Computed values

SevenNet-l3i5 (machine-learned potential) run on diamond cubic Si(001) surface, hydrogen-terminated film, 5.5 Å thick finished: γ (relative to bulk and molecular H2) = 0.453 J/m2
PET-MAD-S 1.6 (machine-learned potential) run on orthorhombic GeSi5(100) surface (No. 44), hydrogen-terminated film, 3.9 Å thick finished: γ (relative to bulk and molecular H2) = 0.261 J/m2